Calculated properties

## intermetallic Ba$_{2}$PtCu (R3m), -0.75% biaxial strain in the (0001) plane
DFT-r2SCAN results
a: 4.463 Å
c lattice constant: 25.43 Å
ρ$_{calc}$: 6.057 g/cc
mean nearest-neighbour (NN) spacing: 2.928 Å
shortest bond length from Pt to its first coordination sphere: 2.577 Å
maximum first-shell Pt–neighbour separation r$_{max}$: 2.577 Å

## rock-salt strontium monoxide (Fm$\bar{3}$m)
MACE-MPA-0 (machine-learned potential) results
formation enthalpy: -2.86 eV atom⁻¹
measured: formation enthalpy = -141.1 kcal/mol (298 K)

## CaZnSiGeN$_{4}$ (I$\bar{4}$), +1% biaxial strain in the (001) plane
DFT-HSE06 results
calculated bandgap: 3.56 eV

## chromium iron telluride CrFe$_{3}$Te$_{4}$ (P$\bar{4}$3m)
DFT-r2SCAN results
density of states within about 0.2 eV of the Fermi energy: 0.991 states/eV per atom
spin polarization near the Fermi level: -15.71 %
highest spin magnetic moment among all atomic sites: 2.933 μ_B

## intermetallic CoPd$_{7}$Pt (Imm2), spins alternating (001) planes
DFT-PBEsol results
mean atomic volume: 14.2 Å^3/atom

## Rb$_{2}$SrCaAsP (Pm), +1.5% uniaxial strain along [100]
r2SCAN+D3(BJ) results
calculated minimum direct energy gap: 1.706 eV

## COSe (R3m), +4.5% biaxial strain in the (10-10) plane, other dimensions held
r2SCAN+D3(BJ) results
remark: doubtful
hole effective mass (harmonic mean over directions): 2.488 m₀

## ilmenite lithium metaniobate, +5.4% shear strain between [1-100] and [0001]
DFT-r2SCAN results
calculated minimum direct energy gap: 4.366 eV
measured: unstrained LiNbO3 (R3c): smallest direct gap = 4.3 eV (single crystal, 298 K, direct transition)